{"compound": "Cu₇K₄₀AsO₁₆Se₈", "space_group": "Imm2", "method": "HSEsol", "calculated band gap including spin-orbit coupling [eV]": 1.01, "volumetric mass density [g/cm³]": 2.59, "energy relative to competing phases [meV per atom]": 22}
{"compound": "LiCo15(TeO3)8F16", "space_group": "P1", "method": "r²SCAN+U", "calculated band gap including spin-orbit coupling [eV]": 0.81}
{"compound": "Ga₁₄InAgO₂₄", "space_group": "P1", "method": "r²SCANh", "calculated band gap including spin-orbit coupling [eV]": 1.45, "volumetric mass density [g/cm³]": 6.08, "energy relative to competing phases [meV per atom]": 49}
{"compound": "HfPbGe₄O₁₂", "space_group": "C2/m", "method": "DFT-HSE06", "calculated band gap including spin-orbit coupling [eV]": 2.94}
{"compound": "MoTa₇K₈O₂₃N", "space_group": "P4mm", "method": "r²SCANh", "calculated band gap including spin-orbit coupling [eV]": 2.53, "volumetric mass density [g/cm³]": 6.73, "energy relative to competing phases [meV per atom]": 25}
{"compound": "Zn₈Sb₁₅IF₆₄", "space_group": "Cm", "method": "DFT-HSE06", "calculated band gap including spin-orbit coupling [eV]": 3.77}
{"compound": "N₈H₃₂ClO₃₂I₇", "space_group": "P4̄", "method": "HSE06+D3", "calculated band gap including spin-orbit coupling [eV]": 4.19, "volumetric mass density [g/cm³]": 2.98, "energy relative to competing phases [meV per atom]": 352}
{"compound": "Ta₅Lu₁₇Pb₂O₄₂", "space_group": "P1", "method": "HSEsol", "calculated band gap including spin-orbit coupling [eV]": 3.00, "volumetric mass density [g/cm³]": 9.92, "energy relative to competing phases [meV per atom]": 25}